First-principles data

Compound  Space group  Method  Result
monoclinic Y2Ru2Si2C  C2/m  DFT (r2SCAN)  nearest-neighbour Ru–C distance 1.88 Å; nearest-neighbour Ru–Si distance 2.37 Å; nearest-neighbour Y–C distance 2.63 Å
Sr2PaO4  Pbam  DFT (r2SCAN)  electron density-of-states effective mass 0.68 m_0; NC (300 K) 1.4e+19 per cm³; gap to the next-higher conduction band in the same spin channel 0.33 eV; hole eff. mass 43 m_0; hole density-of-states effective mass 33 m_0; effective density of states in the valence band at 300 K 4.7e+21 per cm³
Cs3KW2S8  P-3m1  r2SCAN+rVV10  energy separation ΔE to the next valence band 0.00 eV
rhombohedral YRh4In3  R-3m  DFT (r2SCAN)  average Bader charge of Y 1.65 e; average Bader charge of Rh -0.82 e; average Bader charge of In 0.55 e